DFT results

With r2SCAN, we obtain for an O vacancy holding one H (charge -1; with two electrons trapped on metals) in amorphous In-Zn oxide (In:Zn = 5:1) (remark: not checked against measurements; a learned potential made the glass; without the cell's charged background, about 0.2 eV higher per unit of positive charge; with the core hole its sign may differ; most sites may ionize in a larger cell; some sites aren't minima in HSE06; most sites are probably less stable than at charge +1) an initial-state O 1s ⟨EB(with defect) − EB(without defect)⟩ over the same O atoms within 4 Å of the defect (average of 13 sites) of -0.06 eV, a defect-induced change in the average initial-state 1s binding energy of the same oxygen atoms within 4 Å of the defect (minimum across 13 sites) of -0.14 eV and a highest of 13 per-site averages of the initial-state O 1s XPS binding energy shift for oxygen within 4 Å of the defect, with respect to the same atoms in its absence of 0.07 eV.
With r2SCAN, we obtain for an O atom (bonded to 1 In and 2 Ga; 2.93 Å from the defect) at an O vacancy with one H 2.5 Å away (charge -1; as H on metal; the missing O was bonded to 1 In and 2 Zn; the metals nearest to the vacant site are Zn at 1.2 Å, In at 1.9 Å, Zn at 2.8 Å, Ga at 3.1 Å and Ga at 3.4 Å) in amorphous InGaZnO4 of low density (5.24 g/cm³) (remark: not checked against measurements; a learned potential made the glass; metals trap two of the electrons, and in HSE06 such forms are almost never as stable as charge +1; without the cell's charged background, about 0.2 eV higher per unit of positive charge; with the core hole its sign may differ) an initial-state O 1s core-level binding energy shift relative to the O average in the defect-free film of 0.28 eV and an initial-state O 1s core-level shift (CLS) from the same atom's binding energy in the pristine structure of -0.12 eV.
With r2SCAN, we obtain for an O atom (of a hydroxyl; neighbours Zn at 1.96 Å (which has 5 O), Ga at 2.07 Å (4 O), Zn at 2.09 Å (4 O); H at 0.995 Å; 1.0 Å from the defect) at interstitial H (charge -1; as a hydroxyl; nearest metals Zn at 2.4 Å, In at 2.6 Å, Ga at 2.6 Å, Ga at 2.6 Å and Zn at 2.7 Å) in amorphous In-Ga-Zn oxide (In:Ga:Zn = 1:3:6) (remark: not checked against measurements; a learned potential made the glass; metals trap two of the electrons, and in HSE06 such forms are almost never as stable as charge +1; without the cell's charged background, about 0.2 eV higher per unit of positive charge; with the core hole its sign may differ) an initial-state O 1s core-level binding energy shift relative to the O average in the defect-free film of 0.55 eV and an initial-state O 1s core-level shift (CLS) from the same atom's binding energy in the pristine structure of 0.13 eV.
With r2SCAN, we obtain for an O atom (bonded to 1 In and 3 Zn; 2.94 Å from the defect) at an O vacancy (charge +2; the missing O was bonded to 2 In and 1 Zn; nearest metals In at 2.3 Å, Zn at 2.4 Å, In at 2.6 Å, Zn at 2.9 Å and In at 3.1 Å) in amorphous oxide with a metal composition of In:Ga:Zn = 4:1:1 (remark: not checked against measurements; a learned potential made the glass; without the cell's charged background, about 0.2 eV higher per unit of positive charge; with the core hole its sign may differ) an initial-state O 1s core-level binding energy shift relative to the O average in the defect-free film of 0.28 eV and an initial-state O 1s core-level shift (CLS) from the same atom's binding energy in the pristine structure of 0.38 eV.
With r2SCAN, we obtain for an O atom (bonded to 1 Ga and 2 Zn; to 2 Ga and 1 Zn without the defect; 2.31 Å from the defect) at interstitial H (charge -1; as a hydroxyl; nearest metals Ga at 2.4 Å, Zn at 2.4 Å, Zn at 2.5 Å, Zn at 2.6 Å and Zn at 2.7 Å) in amorphous Ga-Zn oxide (Ga:Zn = 1:2) (remark: not checked against measurements; a learned potential made the glass; metals trap two of the electrons, and in HSE06 such forms are almost never as stable as charge +1; without the cell's charged background, about 0.2 eV higher per unit of positive charge; with the core hole its sign may differ) an initial-state O 1s core-level binding energy shift relative to the O average in the defect-free film of -0.30 eV and an initial-state O 1s core-level shift (CLS) from the same atom's binding energy in the pristine structure of 0.33 eV.
Calculations on an O atom (bonded to 2 In and 1 Zn; to 2 In, 1 Ga and 1 Zn without the defect; 2.67 Å from the defect) at an O vacancy holding two H (charge +2; as one H on metal and a hydroxyl; the missing O was bonded to 2 In and 1 Ga; nearest metals Ga at 1.7 Å, In at 2.3 Å, In at 2.9 Å, In at 3.3 Å and Zn at 3.4 Å) in amorphous oxide with a metal composition of In:Ga:Zn = 3:1:1 with r2SCAN (remark: not checked against measurements; a learned potential made the glass; includes a lasting rearrangement of the glass; without the cell's charged background, about 0.2 eV higher per unit of positive charge; with the core hole its sign may differ) yield an initial-state O 1s core-level binding energy shift relative to the O average in the defect-free film of 0.26 eV and an initial-state O 1s core-level shift (CLS) from the same atom's binding energy in the pristine structure of -0.24 eV.
Calculations on an O atom (bonded to 1 Ga and 3 Zn; 3.34 Å from the defect) at interstitial H (charge -1; as H on metal; nearest metals Zn at 1.6 Å, Zn at 1.7 Å, Zn at 2.8 Å, Zn at 3.1 Å and Zn at 3.2 Å) in a-Ga-Zn-O (cation ratio Ga:Zn = 1:5) with r2SCAN (remark: not checked against measurements; a learned potential made the glass; usually not the lowest form at this charge; includes a lasting rearrangement of the glass; without the cell's charged background, about 0.2 eV higher per unit of positive charge; with the core hole its sign may differ) yield an initial-state O 1s core-level binding energy shift relative to the O average in the defect-free film of 0.45 eV and an initial-state O 1s core-level shift (CLS) from the same atom's binding energy in the pristine structure of 0.13 eV.
Calculations on an O atom (bonded to 2 Ga and 2 Zn; 3.33 Å from the defect) at an O vacancy holding two H (charge +2; as one H on metal and a hydroxyl; the missing O was bonded to 2 Ga and 1 Zn; nearest metals Ga at 1.9 Å, Ga at 1.9 Å, Ga at 3.5 Å, Zn at 3.8 Å and Ga at 3.8 Å) in a-Ga-Zn-O (cation ratio Ga:Zn = 1:1) with r2SCAN (remark: not checked against measurements; a learned potential made the glass; includes a lasting rearrangement of the glass; without the cell's charged background, about 0.2 eV higher per unit of positive charge; with the core hole its sign may differ) yield an initial-state O 1s core-level binding energy shift relative to the O average in the defect-free film of 0.55 eV and an initial-state O 1s core-level shift (CLS) from the same atom's binding energy in the pristine structure of -0.08 eV.